DFT results

Task: estimate the GAM result for CoSb2-type IrN2 (-0.75% axial strain in the [100] direction).
Answer: energy relative to the unstrained cell 1.084 meV/atom and uniaxial stress, positive in tension -4.511 GPa

Task: estimate the r2SCAN result for TaIrSi in F-43m (-0.75% biaxial strain in the (001) plane).
Answer: energy relative to the unstrained cell 1.842 meV/atom and mean in-plane stress, positive in tension -2.251 GPa

Q: What does r2SCAN+D3(BJ)-ATM give for LaSe2 in Immm (+2.25% biaxial strain in the (010) plane)?
A: The energy relative to the unstrained cell is 7.811 meV/atom and the mean in-plane stress, positive in tension is 1.836 GPa.

Q: What does PET-OMAD-S (machine-learned potential) give for GeSi5 in P3m1, #156 (-2.25% biaxial strain in (0001), no Poisson relaxation)?
A: The energy relative to the unstrained cell is 14.21 meV/atom and the mean in-plane stress, positive in tension is -5.204 GPa.